Compound, Case, Method, Remark, Result
H-covered Si(100)-(2×1) at 1 ML (one H per dimer atom), "reaction Si-H* + HfBr4 → Si-HfBr3* + HBr (ligand exchange on a hydrogen-ended surface), 1.18 nm² cell", transition-state theory on RPBE//r2SCAN+rVV10, not checked against measurements; the products lie above the transition state, "log10 of the rate of crossing the barrier in s⁻¹ (from the gas at 1 Torr, per free site, 100 °C) -31.0; log10 of the rate of crossing the barrier in s⁻¹ (from the gas at 1 Torr, per free site, 200 °C) -24.1; log10 of the rate of crossing the barrier in s⁻¹ (from the gas at 1 Torr, per free site, 300 °C) -19.7; log10 of the rate of crossing the barrier in s⁻¹ (from the gas at 1 Torr, per free site, 400 °C) -16.5"
α-cristobalite SiO2(101) with single silanols (one OH per surface Si) at 4.9 per nm², "reaction O-MoCl4* + MeOH → O-MoCl3(OMe)* + HCl (co-reactant's ligand exchange; following O-H* + MoCl5 → O-MoCl4* + HCl; the grafted Mo is bonded to one O of the surface), 1.63 nm² cell", transition-state theory on r2SCAN+rVV10, this method missed its lab check on barriers; the products lie above the transition state; the saddle may be that of another motion, "log10 of the rate of crossing the barrier in s⁻¹ (from the gas at 1 Torr, per free site, 300 °C) 4.5; log10 of the rate of crossing the barrier in s⁻¹ (from the gas at 1 Torr, per free site, 400 °C) 3.8; log10 of the rate constant of crossing the barrier in s⁻¹ (from the adsorbed state, 100 °C) 4.0; log10 of the rate constant of crossing the barrier in s⁻¹ (from the adsorbed state, 200 °C) 5.8; log10 of the rate constant of crossing the barrier in s⁻¹ (from the adsorbed state, 300 °C) 6.9; log10 of the rate constant of crossing the barrier in s⁻¹ (from the adsorbed state, 400 °C) 7.8"